Calculated properties

- TiSi5C6 (P3m1): PBEsol+SOC hole effective mass mh* harmonically averaged over directions 0.783 m0